Simulation summary

At the r2SCAN meta-GGA level, zinc-blende BeSe (F-43m) (+1% biaxial strain in the (001) plane, other dimensions held) shows a static relative permittivity of 7.6.
According to DFT (PBEsol), ordered In$_{0.2}$Ga$_{0.8}$N (I$\bar{4}$, tetragonal) (remark: doubtful) has a static relative permittivity of 11.5.
According to DFT (PBEsol), BaGaPO (P3m1) has a static relative permittivity of 14.9.
According to DFT (PBEsol), NbCsTeO$_{6}$ (P312, trigonal) has a static relative permittivity of 12.5.
According to r2SCAN meta-GGA, PbHf$_{3}$O$_{8}$ (Immm, orthorhombic) has a static relative permittivity of 23.9.
At the DFT (PBEsol) level, GaLiRb$_{2}$F$_{6}$ (Fm$\bar{3}$m, cubic) shows a static relative permittivity of 10.1.
At the r2SCAN meta-GGA level, BiSr$_{2}$SbO$_{6}$ (R$\bar{3}$, rhombohedral) shows a static relative permittivity of 29.8.
According to DFT (PBEsol), LiNaSe (F$\bar{4}$3m, cubic) has a static relative permittivity of 8.2.
According to r2SCAN meta-GGA, MgAg2HfTe4 (I-42m) has a static relative permittivity of 9.7.
At the r2SCAN meta-GGA level, MgSrBaP$_{2}$ (Cm, monoclinic) shows a static relative permittivity of 15.2.
According to r2SCAN meta-GGA, In3AlP4 (I-42m) (-1.6% biaxial strain in the (100) plane) has a static relative permittivity of 11.6.
At the r2SCAN meta-GGA level, MgBe4S2Se3 (Imm2) (on the lattice of CdBe4S2Se3) shows a static relative permittivity of 8.0.
According to r2SCAN meta-GGA, ScAgI$_{4}$ (I$\bar{4}$, tetragonal) (at 3 GPa) has a static relative permittivity of 6.2.
At the r2SCAN meta-GGA level, GaLiS$_{2}$ (I$\bar{4}$2d, tetragonal) shows a static relative permittivity of 7.3.
According to DFT (PBEsol), Mg2PdO4 (Cmmm) has a static relative permittivity of 8.9.
According to DFT (PBEsol), Sc$_{3}$YO$_{6}$ (R$\bar{3}$, rhombohedral) has a static relative permittivity of 17.9.